DFT results

Re on the Mg site in akimotoite (MgSiO<sub>3</sub>) (space group R-3, rhombohedral) (1 of 14 replaced) was studied in DFT-HSE06 (remark: doubtful: it includes the strain energy of another functional's geometry), where its energy of substitution equals 8.00 eV.
Al on the Ga site (site 4 of 6) in monoclinic Ga<sub>6</sub>Te<sub>3</sub>SeS<sub>2</sub> (space group Cm, monoclinic) (1 of 18 replaced) was studied in DFT (LDA) (remark: doubtful: it includes the strain energy of another functional's geometry), where its energy of substitution equals -0.12 eV.
B substituting for O in MgO2 (space group Pa-3) (1 in 32) was studied in DFT-r2SCAN, where its energy of substitution equals 3.60 eV.
Within DFT-r2SCAN, P on the O site (5-fold site) in perovskite YTiO<sub>3</sub> (1 of 24 replaced) is found to have an energy of substitution of 6.27 eV.
Mg on the Pd site (site 1 of 2) in TiAl3-type TaPd<sub>3</sub> (1 of 27 replaced) was studied in OFR2 (remark: doubtful: it includes the strain energy of another functional's geometry), where its energy of substitution equals 0.66 eV.
Within MACE-MPA-0 (machine-learned potential), Fe on the Ni site in hexagonal VNiP (space group P-62m, hexagonal) (1 of 9 replaced) is found to have an energy of substitution of -0.09 eV.
Within MACE-MPA-0 (machine-learned potential), Se on the Te site (4-fold site) in monoclinic MoSn<sub>3</sub>S<sub>4</sub>Te<sub>4</sub> (space group Cm, monoclinic) (1 of 8 replaced) is found to have an energy of substitution of -0.29 eV.
Ag on the Zn site in triclinic ZnAl<sub>2</sub>Se<sub>3</sub>Te (space group P1, triclinic) (1 of 5 replaced) was studied in DFT-r2SCAN, where its energy of substitution equals 1.86 eV.
Cl on the F site in cubic AgF<sub>3</sub> (space group Im-3, cubic) (1 of 24 replaced) was studied in TM (remark: doubtful: it includes the strain energy of another functional's geometry), where its energy of substitution equals 1.05 eV.
Cr on the Fe site in cubic Fe<sub>2</sub>AlGe (space group Fm-3m, cubic) (1 of 16 replaced) was studied in DFT-PBEsol, where its energy of substitution equals 0.76 eV.
Al substituting for Si (site 1 of 4) in Ge5Si4C (space group Imm2) (1 in 20) was studied in DFT-PBEsol, where its energy of substitution equals -0.24 eV.
Zr on the Sc site (site 2 of 2) in orthorhombic Sc<sub>2</sub>AlN<sub>3</sub> (space group Pmmn, orthorhombic) (1 of 16 replaced) was studied in r²SCAN-L (remark: doubtful: it includes the strain energy of another functional's geometry), where its energy of substitution equals 0.44 eV.
Te on the Se site in orthorhombic Sc<sub>4</sub>As<sub>3</sub>Se (space group Cmmm, orthorhombic) (1 of 4 replaced) was studied in PET-OMat-S (machine-learned potential), where its energy of substitution equals 1.15 eV.
Within mBEEF, Re on the W site (6-fold site) in monoclinic W<sub>5</sub>Si<sub>3</sub> (space group C2/c, monoclinic) (1 of 20 replaced) (remark: doubtful: it includes the strain energy of another functional's geometry) is found to have an energy of substitution of 0.11 eV.
In on the Sc site in trigonal Sc<sub>2</sub>Zr<sub>3</sub>N<sub>4</sub> (space group P-3m1, trigonal) (1 of 8 replaced) was studied in DFT-PBEsol, where its energy of substitution equals 5.73 eV.
Within HSE06+D3(BJ), Cl on the F site (site 6 of 6) in triclinic ZnAs<sub>2</sub>F<sub>12</sub> (space group P-1, triclinic) (1 of 36 replaced) (remark: doubtful: it includes the strain energy of another functional's geometry) is found to have an energy of substitution of 2.16 eV.
Within DFT-r2SCAN, Hf on the vanadium site in a sheet of V<sub>2</sub>CdBr<sub>6</sub> (1 of 10 replaced) (remark: doubtful) is found to have an energy of substitution of 1.22 eV.
Sb substituting for Si (site 4 of 8) in Hf3Ti5Si8 (space group Pm) (1 in 16) was studied in DFT-r2SCAN, where its energy of substitution equals 2.03 eV.
Pd on the Ru site in tetragonal V<sub>5</sub>RuGe<sub>2</sub> (space group P-4m2, tetragonal) (1 of 4 replaced) was studied in OFR2 (remark: doubtful: it includes the strain energy of another functional's geometry), where its energy of substitution equals 0.95 eV.
I on the Se site in trigonal Ba<sub>2</sub>Zn<sub>2</sub>O<sub>2</sub>SeTe (space group P3m1, trigonal) (1 of 4 replaced) was studied in DFT-HSE06 (remark: doubtful: it includes the strain energy of another functional's geometry), where its energy of substitution equals 1.83 eV.
Sb substituting for Se (next to 2 Cd, 1 Hg and 1 Zn) in Cd3Hg3Zn2Se8 (space group Cmm2) (1 in 16) was studied in DFT-PBEsol, where its energy of substitution equals 1.83 eV.
Within DFT-PBEsol, Sb substituting for As (site 3 of 3) in Y2CoNi3As4 (space group C222) (1 in 12) (remark: doubtful: it relaxed to a cell whose proportions differ from the given one's by over 8%) is found to have an energy of substitution of 0.57 eV.
Within rev-vdW-DF2, Al on the In site in orthorhombic Sc<sub>2</sub>InN<sub>3</sub> (space group Pmmm, orthorhombic) (1 of 4 replaced) (remark: doubtful: it includes the strain energy of another functional's geometry) is found to have an energy of substitution of -2.87 eV.
Bi on the Sb site in trigonal Hf<sub>6</sub>IrSb<sub>2</sub> (space group P31m, trigonal) (1 of 6 replaced) was studied in DFT-HSE06, where its energy of substitution equals 1.05 eV.
Ru substituting for Al in NiAs-type AlP (space group P63/mmc) (1 in 18) was studied in DFT-r2SCAN, where its energy of substitution equals 0.14 eV.
Within rVV10, Sb substituting for Se (site 6 of 7) in Ti2Pt2SSe7 (space group P3m1) (1 in 21) is found to have an energy of substitution of 1.59 eV.
Sc on the Au site in L12-ordered Au<sub>3</sub>Cu (1 of 24 replaced) was studied in r²SCAN+D3(BJ)-ATM, where its energy of substitution equals -2.00 eV.
Ni on the Au site in trigonal Y<sub>3</sub>Au<sub>2</sub>Al<sub>3</sub> (space group P31m, trigonal) (1 of 6 replaced) was studied in DFT-r2SCAN, where its energy of substitution equals 0.93 eV.
As on the P site (site 6 of 6) in monoclinic InGa<sub>2</sub>P<sub>3</sub> (space group Pm, monoclinic) (1 of 12 replaced) was studied in DFT-r2SCAN, where its energy of substitution equals 0.15 eV.
Sb on the Ge site in tetragonal Zr<sub>5</sub>TaGe<sub>4</sub> (space group P4/m, tetragonal) (1 of 12 replaced) was studied in DFT-HSE06 (remark: doubtful: it includes the strain energy of another functional's geometry), where its energy of substitution equals 0.55 eV.
Pb on the Zn site in wurtzite ZnSe (space group P6<sub>3</sub>mc, hexagonal) (1 of 18 replaced) was studied in vdW-DF-cx (remark: doubtful: it includes the strain energy of another functional's geometry), where its energy of substitution equals 1.50 eV.
F on the C site (next to 3 Al and 3 Zr) in rhombohedral Al<sub>4</sub>Zr<sub>2</sub>C<sub>5</sub> (space group R-3m, rhombohedral) (1 of 20 replaced) was studied in OFR2 (remark: doubtful: it includes the strain energy of another functional's geometry), where its energy of substitution equals -2.42 eV.